Computed values

SiO<sub>2</sub> glass with six Si atoms per OH group (represented by Si<sub>36</sub>O<sub>75</sub>H<sub>6</sub>), one CO molecule; rev-vdW-DF2 on r2SCAN+rVV10 geometries (remark: not checked against measurements; the glass is a bond-switching model); energy of solution at the energetically preferred site (w.r.t. the free gas, negative means bound, median of 5 model cells) -0.26 eV
a-SiCN:H with 39 at.% H (modeled as Si<sub>36</sub>N<sub>22</sub>C<sub>28</sub>H<sub>54</sub>), one N2 molecule; r2SCAN on r2SCAN+rVV10 geometries (remark: not checked against measurements; the glass is a bond-switching model); energy of solution at the energetically preferred site (w.r.t. the free gas, negative means bound, median of 5 model cells) -0.04 eV